Calculated properties

Q: What does ωB97X-D3(BJ) give for gaseous BHCl2⁺ (doublet, cation of: dichloroborane)?
A: The charge on the B atom from Hirshfeld population analysis (HPA) is 0.28 e, the charge on the H atom from Hirshfeld population analysis (HPA) is 0.16 e, the Hirshfeld atomic charge of each Cl is 0.28 e, the Hirshfeld spin density on B is 0.13, the Hirshfeld spin density on H is 0.30 and the integrated spin density on each Cl atom (Hirshfeld partitioning) is 0.30.

Task: estimate the ωB97X-D3(BJ) result for gaseous BH2(CF3)⁻ (doublet, anion of: (trifluoromethyl)borane).
Answer: charge on the B atom from Hirshfeld population analysis (HPA) -0.29 e, Hirshfeld atomic charge of each H -0.13 e, Hirshfeld charge of the trifluoromethyl group -0.44 e, Hirshfeld spin density on B 0.69, integrated spin density on each H atom (Hirshfeld partitioning) 0.05 and Hirshfeld spin on the CF3 fragment 0.20

Task: estimate the ωB97X-D3(BJ) result for gaseous BH⁺ (doublet, cation of: boron monohydride).
Answer: charge on the B atom from Hirshfeld population analysis (HPA) 0.88 e, charge on the H atom from Hirshfeld population analysis (HPA) 0.12 e, Hirshfeld spin density on B 0.87 and Hirshfeld spin density on H 0.13

Task: estimate the ωB97X-D3(BJ) result for gaseous BH2(SiH3)⁺ (doublet, cation of: (silyl)borane).
Answer: charge on the B atom from Hirshfeld population analysis (HPA) 0.19 e, q$_{Hirshfeld}$ of each terminal H on the central B 0.02 e, Hirshfeld charge on SiH3 0.78 e, Hirshfeld spin density on B 0.34, Hirshfeld spin population of each monatomic H ligand on the central B 0.02 and integrated Hirshfeld spin density on the silyl group 0.60